Crystal & Case & Functional & Remark & Result \\
\hline
clean Ru(0001) & surface Ru atom (bonded to 9 Ru, and to N and Ti of the adsorbate; 0.2 Å above the adsorbate-free surface's top heavy atom) beside intact adsorbed Ti(NMe2)4, surface coverage 0.99 nm⁻² & PBEsol ΔSCF on r²SCAN+rVV10 geometries & its lab check passed, but had no case like this & Ru 3d5/2 binding energy (referenced to the Fermi level, calibrated to one measured line) 279.83 eV; ΔBE(Ru 3d5/2) vs. the substrate peak -0.17 eV \\
pristine RuAl(110) & surface Ru atom (bonded to 6 Al and 4 Ru, and to Si and I of the adsorbate; 0.3 Å above the adsorbate-free surface's top heavy atom) beside reacted SiI4 (split into ISi (on Ru) and 3 × I (on Ru)), surface coverage 1.00 nm⁻² & r²SCAN ΔSCF on r²SCAN+rVV10 geometries & its lab check passed, but had no case like this; its calibration, in a metal, may not carry over; other products may be lower & Ru 3d5/2 binding energy (referenced to the Fermi level, calibrated to one measured line) 279.09 eV \\
surface-hydroxylated m-HfO$_2$($\bar{1}$11) (2.3 OH_t and 2.3 OH_br per nm²) & Ru atom (in C7H9Ru; bonded to 5 C, and to 3 O and Hf of the surface) of the adsorbed product of the step O-H* + Ru(EtCp)2 → O-Ru(EtCp)* + EtCpH, surface coverage 0.76 nm⁻² & HSE06 ΔSCF on r²SCAN+rVV10 geometries & its lab check passed, but had no case like this; its calibration, in a metal, may not carry over; the product may have lower forms; less sure for a transition metal in a compound & Ru 3d5/2 core-level binding energy (CLBE, from the surface's pre-adsorption vacuum level, aligned to one measured peak) 285.87 eV \\